Calculated properties

wurtzite GaN (space group P63mc), Ca on Ga's site next to S on N's site, charge +1, spin 1/2, about Cs symmetry, nucleus: Ca with 4 N at 2.18 to 2.53 Å and 1 S at 2.53 Å, part of the defect, 2.22 Å from the atom with the most spin by HSE (remark: the isotropic part lacks core polarization) -> smallest-magnitude principal value of the ⁴³Ca hyperfine tensor -4.11 MHz, ⁴³Ca hyperfine tensor eigenvalue of intermediate absolute value -4.38 MHz, largest-magnitude principal value of the ⁴³Ca hyperfine tensor -27.8 MHz
α-Al2O3 (space group R-3c), C on Al's site next to Ca on Al's site, charge +1, spin 1/2, about C1 symmetry, nucleus: Ca with 6 O at 2.08 to 2.34 Å, part of the defect, 2.08 Å from the atom with the most spin by HSE (remark: a lower, rearranged state exists; the isotropic part lacks core polarization) -> smallest-magnitude principal value of the ⁴³Ca hyperfine tensor -13.1 MHz, ⁴³Ca hyperfine tensor eigenvalue of intermediate absolute value -13.2 MHz, largest-magnitude principal value of the ⁴³Ca hyperfine tensor -26.3 MHz